First-principles data

## K2Ce2MnSe6 (C2/m)
r²SCAN + SOC results
m_orb(Ce) for M ∥ [1 0 0.04]: -0.095 Bohr magnetons
m_orb(Mn) for M ∥ [1 0 0.04]: 0.014 Bohr magnetons
μ_orb of Mn (spins ∥ b): 0.015 Bohr magnetons

## ErO2H2Cl (P21/m), temp. 300 K
r²SCAN+rVV10 results
phonon frequency below which 90% of the heat is carried for a grain size of 100 nm: 200 cm⁻¹

## MoTl6Br12 (P-1)
r²SCAN+rVV10 results
net magnetization: 0.00 μB per atom

## Ir2Rh3Ni2 (P-1)
r²SCAN + SOC results
m_orb(Ni) for M ∥ [0 −0.40 1]: 0.024 Bohr magnetons
m_orb(Ir) for M ∥ [0 −0.40 1]: -0.012 Bohr magnetons
m_orb(Ni) for M ∥ [1 0.09 0.15]: 0.042 Bohr magnetons
m_orb(Ir) for M ∥ [1 0.09 0.15]: -0.013 Bohr magnetons

## WMo3Se8 (P-6m2)
r²SCAN + SOC results
remark: The undoped crystal's own electrons and holes change the coefficient by 10 μV/K or more up to 10¹⁸ per cm³ at 900 K, and the second set's often at heavier doping and lower temperature too. Those values hang on the gap, and on giving electrons and holes the same relaxation time. r2SCAN usually makes a gap too narrow
Seebeck coefficient along c at zero doping and T = 600 K: -768 uV/K

## InBiS3 (P21/m), Bi interstitial
r²SCAN+rVV10 with HSE06 band edges results
remark: further charges may be stable
E_CBM - E(+/3+): 0.49 eV

## V2CaO6 (C2/c), temp. 300 K
DFT-r2SCAN results
percentage contribution of four-phonon processes to the scattering of heat-carrying phonons: 11
Wigner coherence term as a percentage of total κ_L: 13

## RhScSi2 (Pnma), electron transport
HSE06 + SOC results
thermoelectric power at 900 K and a carrier density of 1e+18 cm⁻³: 7 uV/K
thermoelectric power at 900 K and a carrier density of 1e+19 cm⁻³: 7 uV/K
thermoelectric power at 900 K and a carrier density of 1e+20 cm⁻³: 7 uV/K

## OsKOCl4 (C2/m)
r²SCAN+rVV10 shifted to the HSE06 gap results
α at 589 nm (direct transitions only): 0.24 per μm

## Ga4Mg2Ba3 (C2/m)
DFT-r2SCAN results
net magnetization: 0.00 μB per atom

## ZnIrLaGe2 (I-4m2)
DFT-r2SCAN results
unsigned quadrupole coupling constant (QCC) of Ir: 155 MHz
highest nuclear quadrupole resonance frequency of iridium: 77.3 MHz

## AuGeTeO6 (C2/c), 197Au Mössbauer spectrum
DFT-r2SCAN results
Au quadrupole splitting: 1.50 mm/s
main component V_zz of the EFG tensor at Au: 12.3 ×10²¹ V/m²
asymmetry parameter of the electric field gradient at Au: 0.96